Calculated properties

* Ba3MgY3Se8 (R-3m): hybrid DFT (HSE06) density of states within about 0.4 eV of the Fermi energy 0.202 states/eV per atom